[VASP (PBE, initial state)] NC–Si–CH2–Si–NH2 dimers at −1% strain: right-atom Si 2p BE shift = -0.04 eV
[r2SCAN ΔSCF with a full core hole] surface of F–Si(O)–CH2–Si–Br dimers subjected to a strain of +1%: right-atom Si 2p BE shift = 1.04 eV